Simulation summary

crystal; symmetry; functional; result; experiment
tavorite LiFe(PO₄)(OH); -; r²SCAN+U shifted to the HSE06 gap; "long-wavelength index of refraction 1.78; high-frequency dielectric constant ε∞ 3.17; index of refraction at 589 nm 1.82; Δn (long-wavelength limit) 0.058; 589 nm birefringence 0.070; Abbe value 23"; refractive index = 1.807 (tavorite, at 589 nm, average index)
NaTlOsCl₆; No. 5; r²SCAN+rVV10 shifted to the HSE06 gap; "long-wavelength index of refraction 2.02; high-frequency dielectric constant ε∞ 4.09; index of refraction at 589 nm 2.17; Δn (long-wavelength limit) 0.062; 589 nm birefringence 0.226; direct absorption edge (α = 1 μm⁻¹) 1.59 eV"; -
NaBiGe₂Cl₈; No. 2; r²SCAN shifted to the HSE06 gap + SOC; "long-wavelength index of refraction 2.10; high-frequency dielectric constant ε∞ 4.39; index of refraction at 589 nm 2.24; Δn (long-wavelength limit) 0.106; 589 nm birefringence 0.169; Abbe value 7.0"; -
C₁₄H₁₃PS; No. 4; r²SCAN+rVV10 shifted to the HSE06 gap; "long-wavelength index of refraction 1.83; high-frequency dielectric constant ε∞ 3.37; index of refraction at 589 nm 1.89; Δn (long-wavelength limit) 0.138; 589 nm birefringence 0.155; Abbe value 23"; -
Ag(VO)₂(PO₄)₂; No. 14; r²SCAN+U shifted to the HSE06 gap; "long-wavelength index of refraction 2.01; high-frequency dielectric constant ε∞ 4.04; index of refraction at 589 nm 2.21; Δn (long-wavelength limit) 0.129; 589 nm birefringence 0.253; direct absorption edge (α = 1 μm⁻¹) 2.10 eV"; -
C12H8BrCuN2; P-1; r²SCAN+rVV10 shifted to the HSE06 gap; "long-wavelength index of refraction 1.96; high-frequency dielectric constant ε∞ 3.84; index of refraction at 589 nm 2.13; Δn (long-wavelength limit) 0.563; 589 nm birefringence 0.692; direct absorption edge (α = 1 μm⁻¹) 2.22 eV"; -
C6H6LiNO4; P21/c; r²SCAN+rVV10 shifted to the HSE06 gap; "long-wavelength index of refraction 1.77; high-frequency dielectric constant ε∞ 3.13; index of refraction at 589 nm 1.83; Δn (long-wavelength limit) 0.499; 589 nm birefringence 0.596; Abbe value 15"; -
MnSO₃·3H₂O; No. 19; r²SCAN+U+rVV10 shifted to the HSE06 gap; "long-wavelength index of refraction 1.62; high-frequency dielectric constant ε∞ 2.63; index of refraction at 589 nm 1.64; Δn (long-wavelength limit) 0.051; 589 nm birefringence 0.055; Abbe value 57"; MnSO3(H2O)3 (gravegliaite, Pnma): refractive index = 1.596 (single crystal, at 589 nm, middle principal value)